According to LDA, Ga₂InSbN₄ [R3m] has a formation enthalpy of -0.1 eV per atom.